First-principles data

compound; space group; case; functional; remark; result
orthorhombic chrome carbide; -; 3 GPa; r2SCAN meta-GGA; -; "longest Cr bond length in the first coordination shell 2.099 angstrom; (V − V0)/V0 -0.881 %"
Pd6CoFe; P4/mmm; -; r2SCAN meta-GGA; -; "mean density of states in a window of roughly ±0.2 eV centred on EF 0.695 states/eV per atom; spin polarisation in the vicinity of the Fermi level -50.99 %; polycrystalline shear modulus in the Voigt-Reuss-Hill approximation 65.10 GPa; E_VRH 174.5 GPa; elastic stiffness coefficient c11 231.5 GPa; elastic stiffness coefficient c12 163.2 GPa"
C2H8FN4O4P; Cc; -1.5% uniaxial strain along [001]; rVV10; doubtful: the cell isn't fully relaxed; "strain energy Es 0.132 meV/atom; uniaxial tensile stress (negative in compression) -0.317 GPa"
MnLiN; Pmn21; constrained to the LiFeN lattice; HSE06 hybrid DFT; -; magnetization M 0.33 μ_B/atom
LiF2H; R-3m; -; DFT-LDA; -; calculated minimum direct band gap 8.329 eV
CuInSiTe4; I-4; -; HSE06 hybrid DFT; -; "elastic stiffness coefficient c33 41.24 GPa; elastic stiffness coefficient c44 25.26 GPa; Poisson's ratio νH in the Hill approximation 0.248; polycrystalline P-wave velocity 3.066 km s⁻¹; transverse sound velocity vt of the polycrystalline aggregate 1.774 km s⁻¹; ΘD (elastic) 184.9 K"
K3AsS4; I-43m; on the lattice of Rb3AsS4; r2SCAN meta-GGA; -; hole eff. mass (directional harmonic avg.) 1.760 m_0
ScAl2Ga2N5; I-4m2; +0.5% biaxial strain in the (001) plane; HSE06 hybrid DFT; -; volume 11.6 Å³ per atom
AtIBr2; Cmc21; -; optB86b-vdW; -; hole eff. mass (directional harmonic avg.) 1.686 m_0
Co6Pd5Mn; Cmmm; -; PET-OMat-S (machine-learned potential); -; volume 13.1 Å³ per atom
WMo3; P2/m; -; r2SCAN meta-GGA; -; volume 15.8 Å³ per atom
Na2IrBr6; Fm-3m; -; AM05; -; calculated band-gap energy 0.00 eV
ordered CsI1.5Br0.5; C2/m; -; GGA-PBEsol; doubtful; hole eff. mass (directional harmonic avg.) 1.843 m_0
Nb3V2Te4; Cm; on the lattice of Ta2Nb3Te4; GGA-PBEsol; -; mean density of states in a window of roughly ±0.2 eV centred on EF 0.810 states/eV per atom
V2ZrC; Cmcm; +2.4% (010) biaxial strain; r2SCAN meta-GGA; -; "longest C bond length in the first coordination shell 2.573 angstrom; εzz (z normal to the (010) plane) -1.644 %"
Ni5Pt2Fe2Mn; P4/mmm; +1% [100] uniaxial strain, lateral dimensions fixed; CHGNet 0.3.0 (machine-learned potential); -; "strain energy Es 0.796 meV/atom; uniaxial tensile stress (negative in compression) 2.064 GPa"